First-principles data

α-cristobalite SiO2(101) surface with 4.9 OCH3 groups per nm², etch step (*O)3Si(OCH3) + H2O(g) → (*O)2Si(OCH3)(OH) + *OH (H2O breaking the Si-O back bond), lateral cell size: 1.63 nm²
functional: r²SCAN+rVV10
length of the newly formed Si–O bond in the product: 1.65 Å
length of the newly formed O–H bond in the product: 0.98 Å